pristine NiAl(110), ordered monolayer of the alkyne C6H10 (R-C≡CH → RCC* + ½ H2, R = butyl), 3.46 × 10¹⁴ molecules/cm², 2 per cell; optB88-vdW on rev-vdW-DF2 geometries (remark: not checked against measurements); SAM formation energy per molecule vs the unfunctionalized surface and gas-phase precursor (negative if exothermic) -1.42 eV
pristine GaN(10-10), ordered monolayer of the phosphonic acid C10H6F17O3P (R-PO(OH)2 → RPO3H* + H*, R = 1H,1H,2H,2H-perfluorodecyl, H* on a surface anion), 3.04 × 10¹⁴ molecules/cm², 1 per cell; r2SCAN+rVV10 on rev-vdW-DF2 geometries (remark: not checked against measurements; protons moved, so the layer isn't quite the equation's product); SAM formation energy per molecule vs the unfunctionalized surface and gas-phase precursor (negative if exothermic) -6.39 eV
clean (001) surface of monoclinic WO3, ordered monolayer of the phosphonic acid C6H2F5O3P (R-PO(OH)2 → RPO3H* + H*, R = pentafluorophenyl, H* on a surface anion), 1.84 × 10¹⁴ molecules/cm², 1 per cell; rev-vdW-DF2 (remark: not checked against measurements; protons moved, so the layer isn't quite the equation's product); SAM formation energy per molecule vs the unfunctionalized surface and gas-phase precursor (negative if exothermic) -2.15 eV; monolayer formation energy per unit area from the uncoated surface and the gas (negative if favourable) -4.0 eV/nm²
unpassivated (110) face of rutile-structured SnO2, ordered monolayer of the sulfonic acid C10H5F17O3S (R-SO3H → RSO3* + H*, R = 1H,1H,2H,2H-perfluorodecyl, H* on a surface anion), 2.33 × 10¹⁴ molecules/cm², 1 per cell; BEEF-vdW on rev-vdW-DF2 geometries (remark: not checked against measurements; sensitive to the slab's thickness); SAM formation energy per molecule vs the unfunctionalized surface and gas-phase precursor (negative if exothermic) -3.40 eV
bare WC(0001), ending in W, ordered monolayer of the phosphonic acid C6H7O3P (R-PO(OH)2 → RPO3H* + ½ H2, R = phenyl), 4.55 × 10¹⁴ molecules/cm², 2 per cell; r2SCAN+rVV10 on rev-vdW-DF2 geometries (remark: not checked against measurements); SAM formation energy per molecule vs the unfunctionalized surface and gas-phase precursor (negative if exothermic) -3.44 eV; work function Φ of the uncoated substrate 5.15 eV
bare RuAl(110), ordered monolayer of the carboxylic acid C11H5F17O2 (R-COOH → RCOO* + ½ H2, R = 1H,1H,2H,2H-perfluorodecyl), 2.66 molecules per nm², 1 per cell; BEEF-vdW on rev-vdW-DF2 geometries (remark: not checked against measurements; r2SCAN+rVV10's magnetism here may be an artefact); SAM formation energy per molecule vs the unfunctionalized surface and gas-phase precursor (negative if exothermic) -1.91 eV; work function Φ of the uncoated substrate 4.91 eV
unmodified rhenium (0001), ordered monolayer of the thiol C12H26S (R-SH → RS* + ½ H2, R = dodecyl), 5.08 × 10¹⁴ molecules/cm², 1 per cell; rev-vdW-DF2 (remark: not checked against measurements); SAM formation energy per molecule vs the unfunctionalized surface and gas-phase precursor (negative if exothermic) -2.83 eV; monolayer formation energy per unit area from the uncoated surface and the gas (negative if favourable) -14.4 eV/nm²; work function Φ of the uncoated substrate 5.29 eV
pristine MgO(100), ordered monolayer of the sulfonic acid C12H26O3S (R-SO3H → RSO3* + H*, R = dodecyl, H* on a surface anion), 4.55 × 10¹⁴ molecules/cm², 2 per cell; rev-vdW-DF2 (remark: not checked against measurements); SAM formation energy per molecule vs the unfunctionalized surface and gas-phase precursor (negative if exothermic) -2.89 eV; monolayer formation energy per unit area from the uncoated surface and the gas (negative if favourable) -13.1 eV/nm²
bare tetragonal SrTiO3(001), TiO2-ended, ordered monolayer of the alcohol C12H26O (R-OH → RO* + H*, R = dodecyl, H* on a surface anion), 3.3 molecules per nm², 1 per cell; rev-vdW-DF2 (remark: not checked against measurements); SAM formation energy per molecule vs the unfunctionalized surface and gas-phase precursor (negative if exothermic) -2.37 eV; monolayer formation energy per unit area from the uncoated surface and the gas (negative if favourable) -7.8 eV/nm²
unpassivated (110) face of rutile-structured TiO2, ordered monolayer of the carboxylic acid C7H6O2 (R-COOH → RCOO* + H*, R = phenyl, H* on a surface anion), 2.61 × 10¹⁴ molecules/cm², 1 per cell; optB88-vdW on rev-vdW-DF2 geometries (remark: not checked against measurements; sensitive to the slab's thickness); SAM formation energy per molecule vs the unfunctionalized surface and gas-phase precursor (negative if exothermic) -2.14 eV
unpassivated (110) face of rutile-structured GeO2, ordered monolayer of the sulfonic acid C18H38O3S (R-SO3H → RSO3* + H*, R = octadecyl, H* on a surface anion), 4.2 × 10¹⁴ molecules/cm², 3 per cell; BEEF-vdW on rev-vdW-DF2 geometries (remark: not checked against measurements; sensitive to the slab's thickness; not every molecule is bonded to the surface; protons moved, so the layer isn't quite the equation's product); SAM formation energy per molecule vs the unfunctionalized surface and gas-phase precursor (negative if exothermic) -2.55 eV
diamond(111):H at full coverage (one H per topmost C atom), ordered monolayer of the alkyne C14H26 (C-H* + R-C≡CH → C-CH=CHR*, R = dodecyl), 5.21 × 10¹⁴ molecules/cm², 2 per cell; rev-vdW-DF2 (remark: not checked against measurements); SAM formation energy per molecule vs the unfunctionalized surface and gas-phase precursor (negative if exothermic) -2.17 eV; monolayer formation energy per unit area from the uncoated surface and the gas (negative if favourable) -11.3 eV/nm²
bare Ru(10-10), ordered monolayer of the thiol C4H10S (R-SH → RS* + ½ H2, R = butyl), 3.49 molecules per nm², 2 per cell; r2SCAN+rVV10 on rev-vdW-DF2 geometries (remark: not checked against measurements); SAM formation energy per molecule vs the unfunctionalized surface and gas-phase precursor (negative if exothermic) -2.79 eV; work function Φ of the uncoated substrate 4.83 eV
hydroxylated wurtzite ZnO(0001), with 5.6 bridging OH per nm², ordered monolayer of the aminosilane C14H16F17NSi (O-H* + R-SiMe2(NMe2) → O-SiMe2R* + HNMe2, R = 1H,1H,2H,2H-perfluorodecyl), 2.77 molecules per nm², 1 per cell; r2SCAN+rVV10 on rev-vdW-DF2 geometries (remark: not checked against measurements; the polar slab has an unscreened field); SAM formation energy per molecule vs the unfunctionalized surface and gas-phase precursor (negative if exothermic) -1.74 eV
bare θ-TaN(0001), ending in Ta, ordered monolayer of the thiol C18H38S (R-SH → RS* + ½ H2, R = octadecyl), 5.38 × 10¹⁴ molecules/cm², 2 per cell; optB88-vdW on rev-vdW-DF2 geometries (remark: not checked against measurements; the uncoated surface has a lower, rebuilt form); SAM formation energy per molecule vs the unfunctionalized surface and gas-phase precursor (negative if exothermic) -4.72 eV
unmodified palladium (111), ordered monolayer of the amine C12H27N (R-NH2 → RNH2*, R = dodecyl), 4.36 × 10¹⁴ molecules/cm², 2 per cell; BEEF-vdW on rev-vdW-DF2 geometries (remark: not checked against measurements; r2SCAN+rVV10's magnetism here may be an artefact); SAM formation energy per molecule vs the unfunctionalized surface and gas-phase precursor (negative if exothermic) -1.18 eV; work function Φ of the uncoated substrate 5.47 eV
bare Rh(111), ordered monolayer of the alkyne C10H18 (R-C≡CH → RCC* + ½ H2, R = octyl), 4.6 molecules per nm², 2 per cell; rev-vdW-DF2 (remark: not checked against measurements); SAM formation energy per molecule vs the unfunctionalized surface and gas-phase precursor (negative if exothermic) -2.62 eV; monolayer formation energy per unit area from the uncoated surface and the gas (negative if favourable) -12.0 eV/nm²; work function Φ of the uncoated substrate 5.46 eV
unmodified molybdenum (110), ordered monolayer of the carboxylic acid C8H8O2 (R-COOH → RCOO* + ½ H2, R = benzyl), 4.77 × 10¹⁴ molecules/cm², 2 per cell; BEEF-vdW on rev-vdW-DF2 geometries (remark: not checked against measurements; a carboxylate has bent over, and binds through its carbon too); SAM formation energy per molecule vs the unfunctionalized surface and gas-phase precursor (negative if exothermic) -1.95 eV
bare α-Al2O3(0001), ordered monolayer of the carboxylic acid C8H8O2 (R-COOH → RCOO* + H*, R = benzyl, H* on a surface anion), 2.56 molecules per nm², 1 per cell; r2SCAN+rVV10 on rev-vdW-DF2 geometries (remark: not checked against measurements); SAM formation energy per molecule vs the unfunctionalized surface and gas-phase precursor (negative if exothermic) -3.11 eV
unmodified tungsten (110), ordered monolayer of the phosphonic acid C11H23O3P (R-PO(OH)2 → RPO3H* + ½ H2, R = undec-10-enyl), 3.54 × 10¹⁴ molecules/cm², 1 per cell; r2SCAN+rVV10 on rev-vdW-DF2 geometries (remark: not checked against measurements); SAM formation energy per molecule vs the unfunctionalized surface and gas-phase precursor (negative if exothermic) -3.71 eV; work function Φ of the uncoated substrate 5.02 eV
unmodified iridium (111), ordered monolayer of the phosphonic acid C8H19O3P (R-PO(OH)2 → RPO3* + H2, R = octyl), 5.24 × 10¹⁴ molecules/cm², 1 per cell; rev-vdW-DF2 (remark: not checked against measurements; a thicker slab probably binds a little more strongly); SAM formation energy per molecule vs the unfunctionalized surface and gas-phase precursor (negative if exothermic) -1.48 eV; monolayer formation energy per unit area from the uncoated surface and the gas (negative if favourable) -7.7 eV/nm²
bare CoSi2(111), ending in a Si-Co-Si trilayer, ordered monolayer of the carboxylic acid C5H10O2 (R-COOH → RCOO* + ½ H2, R = butyl), 5.47 molecules per nm², 2 per cell; rev-vdW-DF2 (remark: not checked against measurements; includes a rearrangement of the surface); SAM formation energy per molecule vs the unfunctionalized surface and gas-phase precursor (negative if exothermic) -1.00 eV; monolayer formation energy per unit area from the uncoated surface and the gas (negative if favourable) -5.5 eV/nm²
pristine RuO2(110), ordered monolayer of the thiol C6H6S (R-SH → RS* + H*, R = phenyl, H* on a surface anion), 3.4 × 10¹⁴ molecules/cm², 2 per cell; r2SCAN+rVV10 on rev-vdW-DF2 geometries (remark: not checked against measurements; r2SCAN+rVV10's magnetism here may be an artefact; without spin, though the layer may be magnetic); SAM formation energy per molecule vs the unfunctionalized surface and gas-phase precursor (negative if exothermic) -2.44 eV
unmodified nickel (111), ordered monolayer of the phosphonic acid C7H9O3P (R-PO(OH)2 → RPO3H* + ½ H2, R = benzyl), 4.81 × 10¹⁴ molecules/cm², 2 per cell; optB88-vdW on rev-vdW-DF2 geometries (remark: not checked against measurements); SAM formation energy per molecule vs the unfunctionalized surface and gas-phase precursor (negative if exothermic) -2.06 eV